* Ru<sub>5</sub>PtAg<sub>4</sub>Cu<sub>4</sub> (P-1): DFT-PBEsol average nearest-neighbor distance around Ru (CN = 12) 2.669 Å
* NiCu<sub>2</sub>Ru<sub>6</sub> (Immm): DFT (r2SCAN) average nearest-neighbor distance around Ru (CN = 12) 2.629 Å